Computed values

[r2SCAN+SOC] rhombohedral Hf2TaAlC3 (R3m), neutral missing aluminum atom, 28-atom host supercell, chemical potentials taken from the elemental phases (remark: doubtful: it includes the strain energy of another functional's geometry): formation energy = 3.98 eV
[GGA-PBEsol] monoclinic InGa2P3 (C2), neutral antisite indium on the gallium sublattice (site 2 of 2), 36-atom host supercell, chemical potentials taken from the elemental phases: formation energy = 0.49 eV
[GGA-PBEsol] cubic HfCu4Al (F-43m), neutral antisite hafnium on the copper sublattice, 48-atom host supercell, chemical potentials taken from the elemental phases: formation energy = 1.70 eV
[GGA-PBEsol] Rb3PtO4 (I4/mmm), neutral Rb vacancy (8-fold site), 32-atom cell, from the pure elements: formation energy = 3.12 eV